BiNbO5 (Immm) by r2SCAN+rVV10 => magnetic moment per atom 0.00 μB per atom
ThTaN3 (Pnma) by B3LYP => calculated band gap 3.69 eV
InWO3 (P-1) by r2SCAN+rVV10 => magnetic moment per atom 0.00 μB per atom
LiLaY2TiO7 (P21, No. 4) by r2SCAN => K_0 117 GPa